reaction Ru(CH2CHCHCH2)(PhEt)* + O* → Ru(CH2CHCHCH)(PhEt)* + OH* on Ru(0001), PhEt: ethylbenzene; rev-vdW-DF2 (remark: this method missed its lab check); activation barrier from the separately adsorbed reactants: 1.56 eV
reaction Mo((CH3)3CN)2* + O* → Mo(CH3C(CH2)(CH3)N)((CH3)3CN)* + OH* on Mo(110); optB88-vdW//rev-vdW-DF2 (remark: the same calculation in rev-vdW-DF2 missed its lab check; a ligand is bound by another atom than usual); activation barrier from the separately adsorbed reactants: 1.42 eV